Calculated properties

WC run on Zr3NiIrPdAl3 (P-6) finished: density of states within about 0.4 eV of the Fermi level = 0.485 states/eV per atom
MS1 run on UNi4Zn (F-43m) finished: density of states within about 0.4 eV of the Fermi level = 1.395 states/eV per atom
DFT-LDA run on 1T-silicon ditelluride (P-3m1), Ir_Si defect, substitution level 1/9 finished: density of states within about 0.4 eV of the Fermi level = 0.451 states/eV per atom
r²SCAN run on TiNbW2N4 (Pmm2), v_W^0 defect (site 2 of 2), calculated in a cell of 32 atoms finished: density of states within about 0.4 eV of the Fermi level = 0.236 states/eV per atom
r²SCAN+SOC run on Ca6Au5Cu (Cmmm) finished: density of states within about 0.4 eV of the Fermi level = 0.568 states/eV per atom
r²SCAN run on Ta3Cr (Fm-3m) finished: density of states within about 0.4 eV of the Fermi level = 1.185 states/eV per atom
SOGGA run on La3Cu4Al4 (I-42m), Ag_Cu defect, substitution level 1/12 finished: density of states within about 0.4 eV of the Fermi level = 0.587 states/eV per atom
AM05 run on InGaAlSb3 (Amm2) finished: density of states within about 0.4 eV of the Fermi level = 0.371 states/eV per atom
TPSS run on MgCr5Te8 (F-43m) finished: density of states within about 0.4 eV of the Fermi level = 0.281 states/eV per atom, spin polarisation near the Fermi level = 89.43 %, largest spin moment on one atom = 3.726 μB
HSE run on Y2VIr3 (R-3m), neutral Y-on-Ir antisite, 24-atom cell finished: density of states within about 0.4 eV of the Fermi level = 0.453 states/eV per atom
BLYP run on ScNbC2 (P6_3/mmc), La_Sc defect, substitution level 1/8 finished: density of states within about 0.4 eV of the Fermi level = 0.301 states/eV per atom
r²SCAN+SOC run on NiAg11Sn4 (Pmm2), Bi_Sn defect (site 1 of 4), substitution level 1/8 finished: density of states within about 0.4 eV of the Fermi level = 0.320 states/eV per atom
r²SCAN-L run on BaIr2BAs (I4mm) finished: density of states within about 0.4 eV of the Fermi level = 0.349 states/eV per atom
mBEEF run on Y8SbAs3Te4 (R-3m) finished: density of states within about 0.4 eV of the Fermi level = 0.362 states/eV per atom
r²SCAN run on YPd4Zn8 (C2/m), Al_Zn defect (12-fold site), substitution level 1/16 finished: density of states within about 0.4 eV of the Fermi level = 0.407 states/eV per atom
HISS run on Sc2IrAg (Fm-3m), v_Ag^0 defect, calculated in a cell of 32 atoms finished: density of states within about 0.4 eV of the Fermi level = 0.442 states/eV per atom
optB88-vdW run on Ca2MgPd4Sb3 (P-4m2), Sr_Ca defect, substitution level 1/8 finished: density of states within about 0.4 eV of the Fermi level = 0.476 states/eV per atom
DFT-LDA run on Sr4Zn (I4/mmm) finished: density of states within about 0.4 eV of the Fermi level = 1.113 states/eV per atom
HSEsol run on Sc2HfGa5 (I4mm), neutral Sc vacancy, 64-atom cell finished: density of states within about 0.4 eV of the Fermi level = 0.352 states/eV per atom
r²SCAN run on ditantalum nitride (P-31m) finished: density of states within about 0.4 eV of the Fermi level = 0.346 states/eV per atom
r²SCAN-L run on HfTaAl4 (F-43m), v_Ta^0 defect, calculated in a cell of 24 atoms finished: density of states within about 0.4 eV of the Fermi level = 0.512 states/eV per atom
DFT-LDA run on V3Al2C (P4_132) finished: density of states within about 0.4 eV of the Fermi level = 0.546 states/eV per atom
GGA-PBEsol run on Nb2Pd9Bi (P4/mmm), Pd_Nb^0 defect, calculated in a cell of 24 atoms finished: density of states within about 0.4 eV of the Fermi level = 0.548 states/eV per atom
SG4 run on Y4Cu2ZnGa (R-3m), neutral Ga-on-Y antisite (next to 4 Cu, 1 Ga and 3 Zn), 32-atom cell finished: density of states within about 0.4 eV of the Fermi level = 0.794 states/eV per atom
GGA-PBEsol run on MgLa9Sn2 (P4/mmm), Mg_Sn^0 defect, calculated in a cell of 24 atoms finished: density of states within about 0.4 eV of the Fermi level = 1.248 states/eV per atom
rVV10 run on TaWS2Se2 (R3m) (remark: doubtful: the average over energy may be far from the value at the Fermi level itself, and can even change the other way) finished: density of states within about 0.4 eV of the Fermi level = 0.381 states/eV per atom
rSCAN run on Mg3Al13 (Amm2) (remark: doubtful: the k-mesh, or the interpolation on it, may be too coarse) finished: density of states within about 0.4 eV of the Fermi level = 0.310 states/eV per atom
GGA-PBEsol run on Ag3In (C2/m), v_Ag^0 defect (site 3 of 3), calculated in a cell of 32 atoms finished: density of states within about 0.4 eV of the Fermi level = 0.315 states/eV per atom
GGA-PBEsol run on SrAg4Ge2 (P2/m) finished: density of states within about 0.4 eV of the Fermi level = 0.329 states/eV per atom
GGA-PBEsol run on Sc4RhZnGa2 (R-3m), v_Ga^0 defect, calculated in a cell of 32 atoms finished: density of states within about 0.4 eV of the Fermi level = 0.627 states/eV per atom
vdW-DF3-opt2 run on Sr2TiPd3As4 (P-4m2) finished: density of states within about 0.4 eV of the Fermi level = 0.483 states/eV per atom
DFT-LDA run on FeB4 (Pnnm), Al substituting for Fe, 1 in 8 finished: density of states within about 0.4 eV of the Fermi level = 0.351 states/eV per atom